First-principles data

We ran transition-state theory on optB88-vdW//r2SCAN+rVV10 on the reaction C5H13O2Si* → C3H7* + C2H6O2Si* at a full inhibitor layer of trimethoxy(propyl)silane (bound by Si(nPr)(OMe)3 → SiC5H13O2* + CH2O* + ½ H2; 2.0 per nm²) on clean W(110) (1.48 nm² cell) (remark: r2SCAN+rVV10 missed its lab check on layers' densities and losses; an unconfirmed saddle; the product can fall back, so it assumes a further step that takes 1 s; the products may lie far above their lowest places; with estimated vibrations) and found that its common logarithm of the net per-site reaction rate in s⁻¹ at 150 °C, competition from other reactions ignored is -13.4, its common logarithm of the net per-site reaction rate in s⁻¹ at 250 °C, competition from other reactions ignored is -10.9, its common logarithm of the net per-site reaction rate in s⁻¹ at 350 °C, competition from other reactions ignored is -9.1 and its common logarithm of the net per-site reaction rate in s⁻¹ at 450 °C, competition from other reactions ignored is -7.9.

When hydrolytic cleavage of the silicon–oxygen bond of the SiO2 model compound Si(OSiH3)2F-OSiH3 facilitated by aqueous HF (3 further explicit waters, etchant at 1 mol/L, associative path) is calculated with ωB97M-V/SMD//B3LYP-D4 (remark: this method missed its lab check), the electronic complexation energy (reactant complex minus separated reactants) is -37.5 kJ/mol, the Eel(TS1, Si-O formation) − Eel(separated reactants) is -18.8 kJ/mol, the electronic energy ΔE of the addition intermediate referenced to the free reactants is -30.2 kJ/mol, the electronic energy of the second transition state (Si–O bond breaking with 3 hydrogen transfers) with respect to the isolated reactants is 2.5 kJ/mol and the electronic energy of the post-reactive complex measured from the reactants at infinite separation is -28.4 kJ/mol.